Calculated properties

compound & case & functional & remark & ¹⁷O C_Q [MHz] \\
\hline
low-density amorphous InGaZnO$_4$ (5.53 g/cm³) & O atom (bonded to 1 In, 1 Ga and 2 Zn; 3.01 Å from the defect) at an O vacancy (charge 0; the missing O was bonded to 2 In, 1 Ga and 1 Zn; nearest metals Ga at 1.4 Å, Zn at 1.6 Å, In at 2.5 Å, In at 2.9 Å and Ga at 3.1 Å) & LAK on r2SCAN geometries & such values missed their lab check; a learned potential made the glass & -1.99 \\